PBEsol gives neutral Y on the In site in B2 InY (32-atom cell) a density of states within about 0.4 eV of the Fermi energy of 0.762 states/eV per atom.
r2SCAN gives TiW₂HfSi₄ (space group Pm) a density of states within about 0.4 eV of the Fermi energy of 0.395 states/eV per atom.